Computed values

## AgCuCdSiSe4 in I-4, #82
a fit to the RPA's screening (on r2SCAN's bands) results
range-separation parameter μ: 1.21 Å⁻¹

## LiAgInAlO4 in P2_1/m, #11
a fit to the RPA's screening (on r2SCAN's bands) results
range-separation parameter μ: 1.39 Å⁻¹

## Ba2Bi2O5 in P2_1/c, #14
a fit to the RPA's screening (on r2SCAN's bands) results
range-separation parameter μ: 1.30 Å⁻¹

## Ti2OsIr2Ge2 in I-42d
a fit to the RPA's screening (on r2SCAN's bands) results
range-separation parameter μ: 1.48 Å⁻¹

## Ca4MgTe5 in R-3m, #166
a fit to the RPA's screening (on r2SCAN's bands) results
range-separation parameter μ: 1.18 Å⁻¹

## Zr2Ru3OsSi2 in R3m
a fit to the RPA's screening (on r2SCAN's bands) results
range-separation parameter μ: 1.54 Å⁻¹

## SrY2Te4 in I-42d, #122
a fit to the RPA's screening (on r2SCAN's bands) results
range-separation parameter μ: 1.23 Å⁻¹

## ordered In0.75Ga0.25N in I-42m, #121
a fit to the RPA's screening (on r2SCAN's bands) results
range-separation parameter μ: 1.32 Å⁻¹

## Mg16Cd7SnSe8S16 in Pm, #6
a fit to the RPA's screening (on r2SCAN's bands) results
range-separation parameter μ: 1.18 Å⁻¹

## elpasolite Cs2NaLuCl6 in Fm-3m, #225
a fit to the RPA's screening (on r2SCAN's bands) results
range-separation parameter μ: 1.28 Å⁻¹

## LiSr2Zn2GaN4 in P2_1/m, #11
a fit to the RPA's screening (on r2SCAN's bands) results
range-separation parameter μ: 1.36 Å⁻¹

## ZnBeO2 in Pna2_1, #33
a fit to the RPA's screening (on r2SCAN's bands) results
range-separation parameter μ: 1.49 Å⁻¹